{"formula": "TiTaAl6", "sg": "#65", "case": "+3% biaxial strain in the (010) plane, other dimensions held", "xc": "PET-OMAD-S (machine-learned potential)", "total energy per atom referenced to zero strain [meV per atom]": 24.51, "average of the two in-plane principal stresses (tension taken as positive) [GPa]": 7.872}
{"formula": "InAl5N6", "sg": "#8", "case": "-1.2% biaxial strain in the (100) plane", "xc": "r²SCAN", "a-axis lattice constant [angstrom]": 11.71, "unit-cell parameter b [angstrom]": 3.128, "c [angstrom]": 7.442, "density [g cm⁻³]": 4.196, "nearest-neighbor distance averaged over all atoms [angstrom]": 1.896, "min. In–1NN distance [angstrom]": 2.082}